Computed values

## PbNbAsO6 (space group #149)
DFT-PBE results
bulk modulus B: 99 GPa

## zinc-blende SiGe
DFT-PBEsol results
arithmetic mean of the Voigt and Reuss shear moduli: 57.49 GPa
isotropic Young's modulus in the Voigt–Reuss–Hill (VRH) scheme: 139.5 GPa
relative energy E_rel (reference: Cm structure): 4.41 meV per atom

## Ir3Ni5Ge2Si6 (space group #6), -2% biaxial strain in the (001) plane
PET-OMat-S (machine-learned potential) results
strain energy: 9.113 meV per atom
average in-plane normal stress (+ tensile, − compressive): -5.479 GPa

## Sc2Ni2N3Cl3 (space group P-6m2)
revPBE results
net spin moment: 0.25 μB/atom

## fcc rhodium
WC results
elastic modulus C44: 204.9 GPa
expt.: C44 = 184 GPa (single crystal)

## Ga3AlO6 (space group R3)
DFT-PBE results
effective mass of electrons: 0.28 mₑ

## TaSSe (space group #164), P-3m1 order with 10% unlike pairs
PBE+D3(BJ) results
crystal density: 8.150 g/cm^3
mean nearest-neighbour distance: 2.509 Å

## IrCo2NiSi4 (space group #6)
DFT (LDA) results
calculated band gap Eg: 0.00 eV